First-principles data

ZrNCl/MoSi2N4 bilayer; HSE06 with r2SCAN's spin-orbit shift; calculated band gap of MoSi2N4: 2.40 eV; calculated band gap of ZrNCl: 2.88 eV
Fm-3m Au(110) on R-3m RbSmS2(10-14); r2SCAN+rVV10; shortest nearest-neighbour distance across the interface: 2.42 Å; interface dipole potential step ΔV: 1.81 eV
I4/mmm BaO2(001) on P-3m1 SrMg2N2(0001), fit 3; r2SCAN+rVV10 with HSE06 band edges; VBO (BaO2 relative to SrMg2N2): -1.68 eV; CBO (BaO2 relative to SrMg2N2): -0.764 eV
MoS2/BiBrTe bilayer; r2SCAN+rVV10; binding energy Eb: 14.2 meV/Å²; interface spacing: 3.52 Å; potential step due to the interface dipole: 0.0758 eV
I4/mmm MoSi2(001) on P-6m2 WC(10-10); r2SCAN+rVV10; work of separation W_sep: 3.45 J/m^2; shortest nearest-neighbour distance across the interface: 1.82 Å; work function of MoSi2 minus that of WC: -0.864 eV
film of monoclinic AlNbO4 (001) on hexagonal MoSe2 (0001); r2SCAN+rVV10 with HSE06 band edges; VBO (AlNbO4 relative to MoSe2): -2.79 eV; CBO (AlNbO4 relative to MoSe2): 0.920 eV
orthorhombic BiNbO4 (010) on trigonal Si3N4 (10-10); r2SCAN+rVV10; work of separation W_sep: 1.76 J/m^2; shortest nearest-neighbour distance across the interface: 1.61 Å; interface dipole potential step ΔV: -1.65 eV
Zn3Au on amorphous HfO2; r2SCAN (remark: a learned potential made the glass; this method failed a lab check: effective work function on HfO₂); WF_eff: 4.02 eV